Simulation summary

Task: estimate the MACE-MPA-0 (machine-learned potential) result for monoclinic WTi3Si2V2 [Pm] (remark: doubtful).
Answer: formation energy -0.2 eV per atom